Computed values

With HSE06 on r2SCAN geometries, we obtain for an In atom (bonded to 6 O; to 5 O without the defect; 3.42 Å from the defect) at an O vacancy (charge 0; the missing O was bonded to 3 In and 1 Ga; nearest metals Ga at 1.5 Å, In at 1.8 Å, In at 2.4 Å, In at 3.3 Å and Ga at 3.3 Å) in amorphous InGaO_x (In/Ga = 3/1) (remark: such values missed their lab check, which had only other elements; a learned potential made the glass; the sign means little, as η is near 1) a nuclear quadrupole interaction constant C_Q(¹¹⁵In) of 207 MHz.
Calculations on Zr on Al's site paired with one Al vacancy in ZrAl (space group Cmcm) with RPBE + transition-state theory with r2SCAN vibrations (remark: the same calculation in r2SCAN missed its lab check on diffusion in compounds) yield a log10 of the defect diffusion coefficient along the a axis in cm²/s at 300 °C of -16.1.
With r2SCAN+rVV10, we obtain for MeOH adsorbed on amorphous Si3N4 with 4.3 NH2 and 4.3 NH per nm² (coverage 0.86 per nm², intact) (remark: not checked against measurements; one small patch, and a learned potential made the glass; the surface is metastable, as it has a lower form) an E_slab+ads − E_slab − E_ads,free of -0.78 eV.
With PBEsol with spin–orbit coupling + Landauer transport, we obtain for the (11-26)[1-100] STGB in hcp Re (remark: the same calculation in r2SCAN missed its lab check) a RA product of 1.20 fΩ m², a mean reflection coefficient for electrons of 54.8 % and an area-normalized Landauer conductance of 0.4576 ×10¹⁵ S/m².